Calculations on the (0001) surface of MnPt3Sb8 (space group R-3) (7.4 Å film) with hybrid DFT (HSE06) (remark: not the ground state; doubtful: it includes the strain energy of another functional's geometry) yield a surface formation energy of 1.14 J/m^2.